| Formula | Symmetry | System | Theory | Surface energy [J m⁻²] |
|---|---|---|---|---|
| (3 1 1)-oriented nickel dioxide surface | Fd-3m | NSP calculation | DFT (r2SCAN) | 1.8 |